First-principles data

ordered MgSe0.125Te0.875 [Pmm2] was studied in PBEsol, where its volume per atom equals 32.4 Å³/atom.